Computed values

With PBEsol, we obtain for Co2Mn2N (space group P4/mmm) (biaxially strained by +2% in the (110) plane, cell otherwise fixed) a net magnetic moment of 1.36 μB per atom.
Calculations on Fe7Ge4 (space group P-6m2) (biaxially strained by +1% in the (11-20) plane) with rev-vdW-DF2 yield a net magnetic moment of 1.15 μB per atom.
With r2SCAN, we obtain for Fe7LaO12 (space group Im-3) a net magnetic moment of 0.25 μB per atom.
Calculations on Fe2Sb3O7 (space group Cmc21) with r2SCAN yield a net magnetic moment of 0.00 μB per atom.